DFT results

Formula, Symmetry, Functional, Remark, Result
vanadium nickel selenide (VNi₃Se₄), No. 215, HSE06, -, D(E) averaged from about 0.4 eV below to about 0.4 eV above EF 0.728 states/eV per atom
ordered In₂.₅Ga₀.₅Te₄, No. 82, MACE-MPA-0 (machine-learned potential), without LO-TO splitting, highest optical phonon frequency at Γ 181 cm⁻¹